Computed values

## NiPtY₂ (space group P4/mmm)
HSE12 results
theoretical bandgap energy: 0.0 eV

## ordered Mg₀.₅Hg₀.₂₅Zn₀.₂₅Te (space group P3m1)
rev-vdW-DF2 results
remark: doubtful: it includes the strain energy of another functional's geometry
ΔEf: -0.5 eV/atom

## PbCsO₆I (space group P312), lattice fixed to that of CsGeO₆I
DFT-HSE06 results
lowest zone-centre optic mode frequency (negative when imaginary): 42.97 cm⁻¹

## Hf2S (space group P63/mmc), -2.4% biaxial strain in the (10-10) plane
mBEEF results
near-Fermi-level density of states (DOS, window half-width ≈ 0.2 eV): 0.342 states/eV per atom
elastic strain energy: 18.11 meV per atom
half-trace of the in-plane stress tensor (compression negative): -6.337 GPa

## ordered MgS₀.₅Se₀.₅ (space group R3̄m), at 10 GPa
mBEEF results
theoretical bandgap energy: 3.0 eV

## ordered Sc₀.₅In₀.₂₅Al₀.₂₅N (space group R3m)
PET-OMAD-S (machine-learned potential) results
mean atomic volume: 11 A^3/atom

## SnSrK₂S₄ (space group I4̄2m), (001)-plane biaxial strain: -1.5%
r2SCAN+D3(BJ) results
lowest zone-centre optic mode frequency (negative when imaginary): 73.85 cm⁻¹
⟨ε∞⟩: 4.391
long-wavelength refractive index n∞ averaged over polarisation directions: 2.095
refractive index difference ne − no: 0.070

## SiSSe (space group C2/m), at 2 GPa
DFT (LDA) results
remark: doubtful: it relaxed to a cell whose proportions differ from the given one's by over 8%
lowest zone-centre optic mode frequency (negative when imaginary): 78.99 cm⁻¹

## HP-bismuth sesquioxide
DFT-PBEsol results
low-frequency dielectric constant: 49
measured: Bi2O3 (P21/c): static permittivity = 18.2 (298 K, at 2 MHz)

## ordered Cd₀.₇₅Zn₀.₂₅Se (space group R3m)
r2SCAN+SOC results
remark: doubtful: it includes the strain energy of another functional's geometry
ΔEf: -0.8 eV/atom

## SnCdAuCuTe₄ (space group I4̄)
DFT (LDA) results
ΔEf: -0.1 eV/atom

## MoKCs₂F₆ (space group Fm3̄m)
DFT-r2SCAN results
magnetic moment: 0.3 μB per atom

## Nowotny–Juza lithium zinc arsenide, -1% uniaxial strain parallel to [110]
DFT-HSE06 results
theoretical direct gap Eg,dir: 1.607 eV
measured: unstrained LiZnAs (F-43m): band gap = 1.5 eV (direct)

## ordered Ge₀.₅Sn₀.₅SSe (space group Cm)
r2SCAN+D3(BJ) results
mean atomic volume: 23 A^3/atom

## LaAg₅Ba₂Se₅S (space group Cm), (010)-plane biaxial strain: -1%
DFT-HSE06 results
theoretical bandgap energy: 2.0 eV

## HgYCsF₆ (space group P312), +2% uniaxial strain parallel to [0001]
DFT-PBEsol results
elastic strain energy: 0.379 meV per atom
uniaxial stress (tension positive): 0.276 GPa

## LuNaPoTe (space group R3̄m), periodic 2/2 multilayer
DFT-HSE06 results
theoretical bandgap energy: 1.8 eV

## Pb₃GeSe₈ (space group P2/m)
rVV10 results
near-Fermi-level density of states (DOS, window half-width ≈ 0.4 eV): 0.581 states/eV per atom
maximum zone-centre phonon frequency ω_max of the modelled cell: 146.9 cm⁻¹

## ordered KMg₀.₅Cd₀.₅Bi (space group P4̄m2)
PET-OMAD-S (machine-learned potential) results
lowest zone-centre optic mode frequency (negative when imaginary): 39.77 cm⁻¹

## ordered CaCu₂Se₀.₅S₁.₅ (space group Cm)
DFT-PBEsol results
bulk modulus: 84 GPa

## Pt₄Os (space group I4/m)
DFT-r2SCAN results
remark: without LO-TO splitting
top zone-centre optical mode: 182 cm⁻¹

## HfSn₃O₈ (space group P4̄m2), at 2.5 GPa
DFT-HSE06 results
theoretical bandgap energy: 4.2 eV

## MoLuN₃ (space group Cmcm)
DFT-PBEsol results
theoretical direct gap Eg,dir: 0.770 eV

## Ca2ZnNi2 (space group Immm), -0.8% biaxial strain in the (100) plane
DFT-HSE06 results
near-Fermi-level density of states (DOS, window half-width ≈ 0.2 eV): 0.387 states/eV per atom
elastic strain energy: 0.704 meV per atom
half-trace of the in-plane stress tensor (compression negative): -0.645 GPa